First-principles data

As₄HgMgSi₂ (I4̄), gallium substitutional on silicon (site 2 of 2), 1 of 16 replaced
functional: r2SCAN meta-GGA
a: 5.901 Å
lattice constant c: 10.92 Å
average nearest-neighbor distance at the 4-coordinate dopant site: 2.436 Å
atomic volume change ΔΩ/Ω_0: 0.394 %